formula; space group; theory; average DOS within approximately ±0.2 eV of the Fermi level [states/eV per atom]; near-EF spin polarization [%]; largest atomic spin magnetic moment [Bohr magnetons]
NiNa5SN2; P4/mmm; DFT-r2SCAN; 0.515; 100; 0.589